Computed values

GeSi3 in P3m1, +1.6% uniaxial strain along [0001], other dimensions held by DFT (PBEsol) -> ΔE vs. the undeformed cell 3.164 meV atom⁻¹, axial stress under uniaxial loading (tensile positive) 3.076 GPa
ZnCdSeTe in No. 156, biaxially strained by +1% in the (11-20) plane by DFT (PBEsol) -> ΔE vs. the undeformed cell 1.286 meV atom⁻¹, mean biaxial stress (tension positive) 0.825 GPa